DFT results

K2PdBr6 [I4/m] / r²SCAN+rVV10 / V/N: 29.1 Å^3/atom
Au3NbTe4 [P6_3/mmc] / r2SCAN / V/N: 25.2 Å^3/atom